Simulation summary

Task: estimate the r2SCAN on r2SCAN+rVV10 geometries result for a C atom (in C4CrO4; bonded to O and Cr, and to Rh of the surface; C-O 1.17 Å, C-Cr 2.02 Å, C-surface Rh 2.03 Å) of reacted Cr(CO)6 (split into C4CrO4 (on Rh) and 2 × CO (on Rh)) on bare Rh(111) (coverage 1.01 per nm²) (remark: other products may be lower).
Answer: atoms-in-molecules (AIM) charge on C in the ground state 0.76 e, Bader charge of C with the core hole (hole charge included) 0.12 e and screening electrons gained by the adsorbate with the core hole (Bader count, which overstates charge transfer) 1.07

Q: What does r2SCAN on r2SCAN+rVV10 geometries give for a C atom (bonded to 2 H, N and C; one of 6 alike) of intact adsorbed Ta(NtBu)(NEt2)3 on clean β-Si<sub>3</sub>N<sub>4</sub>(0001) surface (adsorbed at an areal density of 0.67/nm²) (remark: the surface is metastable, as it has a lower form)?
A: The atoms-in-molecules (AIM) charge on C in the ground state is 0.38 e, the Bader charge of C with the core hole (hole charge included) is -0.74 e, the screening electrons gained by the adsorbate with the core hole (Bader count, which overstates charge transfer) is 0.15 and the initial-state C 1s CLS range over like atoms (max − min) is 1.00 eV.

Task: estimate the r²SCAN result for B on Si's site next to S on C's site in 4H-SiC (space group P63mc) (4H polytype, charge +1, on the Si site with 4 C at 1.88 to 1.89 Å and the C site with 4 Si at 1.88 to 1.90 Å).
Answer: average Bader charge of 3 C atoms 2.1 Å from the defect center -2.58 e, average Bader charge of 2 Si atoms 2.7 Å from the defect center 2.72 e, net Bader charge of one silicon atom located 2.8 Å from the centre of the defect 2.71 e, average Bader charge of 5 Si atoms 3.1 Å from the defect center 2.71 e, net Bader charge of one carbon atom located 3.3 Å from the centre of the defect -2.73 e and average Bader charge of 3 Si atoms 3.7 Å from the defect center 2.73 e

Q: What does r2SCAN on r2SCAN+rVV10 geometries give for a C atom (bonded to 2 H and 2 C) of intact adsorbed EtCOOH on bare Co(0001) (coverage 1.19 per nm²)?
A: The atoms-in-molecules (AIM) charge on C in the ground state is 0.06 e.

Q: What does r2SCAN on r2SCAN+rVV10 geometries give for a C atom (bonded to 3 H and C; C-C 1.54 Å; one of 2 alike) of intact adsorbed AlEt3 on fluorinated monoclinic HfO2(-111), with 18.3 F per nm² (coverage 0.76 per nm²) (remark: the surface is metastable, as it has a lower form; partly dissociated, with a bond stretched by over 18%; a bond of the surface opens)?
A: The atoms-in-molecules (AIM) charge on C in the ground state is 0.06 e, the Bader charge of C with the core hole (hole charge included) is -1.08 e, the screening electrons gained by the adsorbate with the core hole (Bader count, which overstates charge transfer) is 0.10 and the initial-state C 1s CLS range over like atoms (max − min) is 0.28 eV.

Task: estimate the r2SCAN on r2SCAN+rVV10 geometries result for a C atom (bonded to H and 2 C; 3.2 Å above the adsorbate-free surface's top heavy atom) of intact adsorbed pyridine on Al<sub>2</sub>O<sub>3</sub>(1-102) (α phase, hydroxylated, terminal OH: 4.1 nm⁻², bridging OH: 4.1 nm⁻²) (adsorbed at an areal density of 0.82/nm²).
Answer: atoms-in-molecules (AIM) charge on C in the ground state -0.04 e, Bader charge of C with the core hole (hole charge included) -1.23 e and screening electrons gained by the adsorbate with the core hole (Bader count, which overstates charge transfer) 0.15

Task: estimate the r2SCAN on r2SCAN+rVV10 geometries result for a C atom (in a molecule with no bond to the surface; bonded to O and 2 C) of intact adsorbed acetone on Si(100)-(2×1) with every dimer capped by one OH and one H, the OH groups aligned on one side of the row (adsorbed at an areal density of 0.85/nm²) (remark: the surface is metastable, as it has a lower form; at best metastable, as a reacted form is lower).
Answer: atoms-in-molecules (AIM) charge on C in the ground state 0.96 e

Q: What does r2SCAN on r2SCAN+rVV10 geometries give for a C atom (bonded to 2 F, and to 2 Si and 2 Ti of the surface) of intact adsorbed CF2 on clean (001)-oriented C54 TiSi<sub>2</sub> surface (adsorbed at an areal density of 0.64/nm²) (remark: the thin slab distorts; the surface is metastable, as it has a lower form; at best metastable, as a reacted form is lower)?
A: The atoms-in-molecules (AIM) charge on C in the ground state is -0.36 e, the Bader charge of C with the core hole (hole charge included) is -0.64 e and the screening electrons gained by the adsorbate with the core hole (Bader count, which overstates charge transfer) is 0.81.

Task: estimate the r²SCAN result for an excess carbon atom in a-Mo<sub>2</sub>C (one supercell, lowest-energy site, neighbors Mo 2.12, Mo 2.13, Mo 2.17, Mo 2.19, Mo 2.26, Mo 2.34 Å) (remark: a most stable site has a host atom moved to another place, and a lower one may have been missed; a learned potential made the glass).
Answer: C Bader charge -1.35 e, est. partial vol. of C 2.9 Å^3 and maximum host-atom displacement (C atom) 2.43 Å

Q: What does r2SCAN on r2SCAN+rVV10 geometries give for a C atom (in C2H5; bonded to 3 H and C, and to W of the surface; one of 2 alike) of the adsorbed product of the step ZnEt* → Zn* + Et* (earlier: ZnEt2 dissociates at its bond to Et) on clean W(110) (adsorbed at an areal density of 0.88/nm²) (remark: the product may have lower forms)?
A: The atoms-in-molecules (AIM) charge on C in the ground state is -0.02 e, the Bader charge of C with the core hole (hole charge included) is -1.11 e, the screening electrons gained by the adsorbate with the core hole (Bader count, which overstates charge transfer) is 0.61 and the initial-state C 1s CLS range over like atoms (max − min) is 0.17 eV.

Q: What does r2SCAN on r2SCAN+rVV10 geometries give for a C atom (bonded to H and 2 C, and to Al and Ru of the surface; one of 2 alike) of intact adsorbed RuCp2 on bare RuAl(110) (coverage 1.00 per nm²) (remark: partly dissociated, with a bond stretched by over 18%; at best metastable, as a reacted form is lower)?
A: The atoms-in-molecules (AIM) charge on C in the ground state is -0.42 e, the Bader charge of C with the core hole (hole charge included) is -1.22 e and the screening electrons gained by the adsorbate with the core hole (Bader count, which overstates charge transfer) is 0.84.

Task: estimate the r2SCAN on r2SCAN+rVV10 geometries result for a C atom (in C6H5CoO; bonded to H, 2 C and Co; one of 3 alike) of the adsorbed product of the step CoCp(CO)2 → Co(C5H5)(CO)* + CO* on clean Cu(110) (adsorbed at an areal density of 0.93/nm²) (remark: the product may have lower forms).
Answer: atoms-in-molecules (AIM) charge on C in the ground state -0.03 e, Bader charge of C with the core hole (hole charge included) -1.25 e and screening electrons gained by the adsorbate with the core hole (Bader count, which overstates charge transfer) 0.75

Task: estimate the r2SCAN on r2SCAN+rVV10 geometries result for a C atom (in C5HF6O2; bonded to O and 2 C; one of 2 alike) of reacted hexafluoroacetylacetone (enol) (split into C5HF6O2 (on Zn) and H (on O)) on unfunctionalized (10-10) face of ZnO in the wurtzite structure (adsorbed at an areal density of 0.75/nm²) (remark: other products may be lower; less sure, as electrons probably drifted into a level that the hole pulls down).
Answer: Bader charge of C with the core hole (hole charge included) -0.29 e and screening electrons gained by the adsorbate with the core hole (Bader count, which overstates charge transfer) 0.31

Q: What does r2SCAN on r2SCAN+rVV10 geometries give for a C atom (in C5H5F3O2; bonded to 3 F and C) of reacted trifluoroacetylacetone (enol) (turned into C6H8F3O2 (with CH3 from the slab, on Si)) on α-cristobalite SiO2(101) with 2.4 OSiMe3 and 2.4 OH per nm² (coverage 0.61 per nm²) (remark: one of several forms of this termination; other products may be lower)?
A: The atoms-in-molecules (AIM) charge on C in the ground state is 1.82 e, the Bader charge of C with the core hole (hole charge included) is 0.90 e and the screening electrons gained by the adsorbate with the core hole (Bader count, which overstates charge transfer) is 0.21.